- MgCdSe2 [P3m1]: GLLB-SC electron effective mass 0.17 mₑ
- Y3LaS4 [Pm-3m]: PBEsol density 5.165 g/cc, mean nearest-neighbour distance 2.779 Å, a-axis lattice constant 5.557 Å, average distance from La to its 6 nearest neighbors 2.779 Å, average distance from Y to its 6 nearest neighbors 2.779 Å